formula; space group; theory; E_mix (ref. SnGe and SiGe, both Pmma) [meV atom⁻¹]
SnSi3Ge4; Fmm2; GFN1-xTB (tight binding); -5.580